Simulation summary

| Compound | Space group | Theory | Bulk modulus [GPa] |
|---|---|---|---|
| cesium rubidium yttrium fluoride Cs2RbYF6 | Fm-3m | r²SCAN | 32 |
| B4TeO8 | C2/c | r²SCAN | 138 |
| monoclinic GdAl3(BO3)4 | C2 | r²SCAN | 202 |
| intermetallic Zr2PdIn | P4/mmm | r²SCAN | 116 |
| TiSn(BO3)2 | R-3 | r²SCAN | 121 |
| CaCu3Ga2Ta2O12 | Pn-3 | r²SCAN | 221 |
| lithium niobium oxide Li6Nb2O7 | P-1 | r²SCAN | 103 |
| barium platinum oxide Ba6PtO5 | C2/m | r²SCAN | 64 |